Simulation summary

amorphous Si<sub>3</sub>N<sub>4</sub>, surface groups: 4.3 NH<sub>2</sub>/nm² + 4.3 NH/nm², reaction [C5H7O2]* + Hf(MeCp)2Me2 → Me* + [C5H7O2]Hf(MeCp)2Me (Hf(MeCp)2Me2 = dimethylbis(methylcyclopentadienyl)hafnium) at a full inhibitor layer of acetylacetone (enol) (bound by Hacac + NH2* → C5H7O2* + NH3; 3.4 per nm²), in-plane cell area 1.16 nm², pressure of the gas 10 Pa; transition-state theory on ωB97M-V//r2SCAN+rVV10 (remark: not checked against measurements; from a constrained structure, not a true saddle; its edge-sharing tetrahedra may be unusually reactive; one patch of a glass that a learned potential made; the slab has a lower form; with estimated vibrations); Arrhenius activation energy of the reaction from the adsorbed state (250 °C): 4.27 eV; log10 of the rate constant of the reaction from the adsorbed state in s⁻¹ (250 °C): -29.8; log10 of the reaction probability per collision (250 °C): -40.8